When the gas-phase proton-transfer reaction RhH(PF3)4 + HCl → RhCl(PF3)4 + H2 is calculated with PBE0-D3(BJ)//ωB97X-D3(BJ) (remark: the same calculation in ωB97M-V missed its lab check on activation energies), the activation enthalpy at 298 K (from separated reactants, singlet path) is 134.9 kJ/mol.
We ran ωB97M-V/SMD//B3LYP-D4 on the HF-mediated hydrolysis of the Si–Br bond on halogen-etched silicon in aqueous media (cluster model: SiH2(SiH3)–Br) (3 extra explicit H2O, [etchant] = 1 M, associative pathway) (remark: this method missed its lab check; another of the molecules may react from a side branch more easily; rough, as its top isn't a saddle) and found that its Gibbs energy barrier at 25 °C (largest rise from the reactants or any minimum reached first) is 32.1 kJ/mol and its log10 of the Eyring rate per bond in s⁻¹ (25 °C, 1 mol/L of etchant) is 7.2.
We ran r2SCAN+rVV10//rev-vdW-DF2 on the reaction Si(CH3)2(CHCH2)* → Si(CH3)2* + CH2CH* on Al/Cu-terminated θ-CuAl2(101) (remark: not checked against measurements) and found that its reaction energy (each species adsorbed separately) is -0.02 eV.
We ran DFT (r2SCAN) on boron arsenide (space group No. 216) (under uniaxial tension along [211], all other stress components relaxed) (remark: on a k-mesh that may miss the band edges) and found that its calculated band gap (at 12.5% tensile strain) is 0.56 eV, its calculated band gap (at 15% tensile strain) is 0.42 eV, its calculated band gap (at 16.2% tensile strain) is 0.32 eV, its calculated band gap (at 17.5% tensile strain) is 0.22 eV, its calculated band gap (at 18.1% tensile strain) is 0.22 eV and its calculated band gap (at 18.8% tensile strain) is 0.22 eV.
We ran LAK on r2SCAN geometries on an O atom (bonded to 1 In and 3 Zn; 3.72 Å from the defect) at an O vacancy (charge +2; the missing O was bonded to 4 Zn; nearest metals Zn at 1.9 Å, Zn at 2.0 Å, Zn at 2.1 Å, Zn at 2.9 Å and Zn at 3.3 Å) in amorphous In-Zn-O with In:Zn = 1:5 (remark: such values missed their lab check; a learned potential made the glass) and found that its quadrupole coupling C_Q of ¹⁷O is 1.26 MHz.
We ran r2SCAN+rVV10 on one triplet O2 molecule in amorphous phase of ZrO2 (static, min.-energy site, 1 cell, d(center–nearest atom) = 2.26 Å in pristine glass, min. contact d(O···O) = 2.31 Å) (remark: a learned potential made the glass; the search can miss sites where the gas takes an electron or reacts) and found that its Bader charge of the molecule is -0.17 e, its share of the free molecule's spin that stays on it is 0.91, its bond length in the molecule is 1.235 Å, its largest displacement of an atom of the glass is 0.17 Å and its strain energy of the glass is 0.21 eV.
We ran LAK on r2SCAN geometries on an O atom (bonded to 3 Ga; 3.00 Å from the defect) at interstitial H (charge +1; as a hydroxyl; nearest metals Ga at 2.4 Å, Ga at 2.5 Å, Ga at 2.7 Å, Ga at 3.0 Å and Ga at 3.5 Å) in Ga2O3 (amorphous) (remark: such values missed their lab check; a learned potential made the glass; includes a lasting rearrangement of the glass) and found that its quadrupole coupling C_Q of ¹⁷O is 4.28 MHz.
When the CH3CHCH2* → CH2CHCH2* + H* elementary reaction on Si-terminated IrSi ((011) facet, axes b < a < c) with an Cl precoverage of 5.1 per nm² (1.57 nm² surface supercell) is calculated with harmonic transition-state theory on optB88-vdW//rev-vdW-DF2 (remark: the same calculation in rev-vdW-DF2 missed its lab check on clean surfaces' barriers; the layer rearranges into a higher form than its reference, and a lower one may exist; any barrier to entering the layer is left out), the log10 of the reaction probability per collision from the gas (300 °C, if the layer doesn't block it) is -4.0.
We ran LAK on r2SCAN geometries on an O atom (bonded to 1 In, 2 Ga and 1 Zn; 2.48 Å from the defect) at an O vacancy (charge +2; the missing O was bonded to 1 Ga and 2 Zn; nearest metals Zn at 2.1 Å, Ga at 2.1 Å, Zn at 2.9 Å, In at 2.9 Å and Ga at 3.1 Å) in amorphous InGaZnO4 (cooled at 3 K/ps) (remark: such values missed their lab check; a learned potential made the glass; includes a lasting rearrangement of the glass) and found that its quadrupole coupling C_Q of ¹⁷O is 3.53 MHz.
We ran hybrid DFT (HSE06) on Co on Zn's site in Zn4SeS3 (space group P-43m) (an ordered alloy, with the pure elements as reservoirs) (remark: a hybrid suits this metal reservoir poorly; not checked against measurements) and found that its formation energy with Fermi level in mid gap is 0.12 eV, its most stable charge with Fermi level in mid gap is 0.00 e, its formation energy with Fermi level at valence band top (charge 0) is 0.12 eV and its formation energy with Fermi level at valence band top (charge -1) is 2.93 eV.
We ran r2SCAN+rVV10 on Gd-doped monoclinic Hf0.25Zr0.75O2 (P21/c) with Gd on 6.25% of cation sites and charge-compensating vacancies on 1.56% of O sites (zero pressure, one Zr23Hf7Gd2O63 SQS) and found that its effective coordination number of Gd is 6.8, its mean bond length of Gd is 2.296 Å, its effective coordination number of Zr is 6.6, its mean bond length of Zr is 2.138 Å, its effective coordination number of Hf is 6.6 and its mean bond length of Hf is 2.125 Å.
We ran ωB97M-V/SMD//B3LYP-D4 on F⁻-induced Si–Ge bond scission in the SiGe model cluster SiH2(GeH3)-GeH3 in water (4 extra explicit H2O, [etchant] = 1 M, associative pathway) (remark: this method missed its lab check) and found that its Gibbs energy of the reactant complex relative to the separated reactants (25 °C) is 26.0 kJ/mol, its Gibbs energy of the first transition state relative to the separated reactants (Si-F forms, 25 °C) is 52.4 kJ/mol, its Gibbs energy of the first intermediate relative to the separated reactants (adduct, 25 °C) is 44.2 kJ/mol, its Gibbs energy of the second intermediate relative to the separated reactants (with the bond broken and a new group on the center, 25 °C) is 60.7 kJ/mol, its Gibbs energy of the third intermediate relative to the separated reactants (with the bond broken and a new group on the center, 25 °C) is 63.5 kJ/mol and its Gibbs energy of the fourth transition state relative to the separated reactants (H transfer, 25 °C) is 78.1 kJ/mol.
When the reaction Ge2H6(g) → Ge2H5* + H* (dissociative adsorption) at the two atoms of one dimer (bare Ge and bare Ge) on otherwise Cl-covered Ge(001) with a (2×1) reconstruction (surface cell area 2.56 nm²) is calculated with rev-vdW-DF2//r2SCAN+rVV10 (remark: r2SCAN+rVV10 missed its lab check on barriers), the activation barrier (from the adsorbed state) is 0.63 eV, the transition-state energy (relative to the separated reactants) is -0.15 eV and the reverse barrier is 1.38 eV.
When the Si–Si cleavage step in silicon wet etching by aqueous OH⁻ with N(CH3)4⁺ (cluster model SiH(OH)2-SiH3) (1 M pre-complexed etchant, +3 explicit H2O, associative route) is calculated with ωB97M-V/SMD//B3LYP-D4 (remark: this method missed its lab check; rough, as its top isn't a saddle), the Gibbs energy barrier at 25 °C (largest rise from the reactants or any minimum reached first) is 48.5 kJ/mol and the log10 of the Eyring rate per bond in s⁻¹ (25 °C, 1 mol/L of preassociated etchant) is 4.3.
When the reaction Ru(CH2CHCHCH2)(PhEt)* → Ru(CH2CHCCH2)(PhEt)* + H* on Ru(10-15) precovered with 5.9 CO per nm² (1.69 nm² cell, PhEt: ethylbenzene) is calculated with harmonic transition-state theory on rev-vdW-DF2 (remark: this method missed its lab check on clean surfaces' barriers; any barrier to entering the layer is left out; may be too fast, as any rise to the separated fragments isn't counted), the log10 of the reaction probability per collision from the gas (300 °C, if the layer doesn't block it) is 0.0.
We ran HISS on a Ga vacancy decorated with 3 H atoms near the Al2O3/GaN(0001) interface (Al2O3/GaN interface 1, gallium-polar (0001) orientation of the GaN, 0.8 Å into the GaN) (remark: one site in one model; the defect moves or rebonds away from this site; includes a wider rearrangement of the stack; an unsure charge correction; its depth differs with its charge; not checked against measurements) and found that its binding energy (positive if bound) relative to 3 free H atoms (Fermi level at the VBM of GaN) is 13.10 eV.